Computed values

rhombohedral Pd6K8SiSe12F6 (space group R-3m) | hybrid DFT (HSE06) | magnetization M 0.00 Bohr magnetons per atom
irarsite (IrAsS) (space group P213) | hybrid DFT (HSE06) | magnetization M 0.00 Bohr magnetons per atom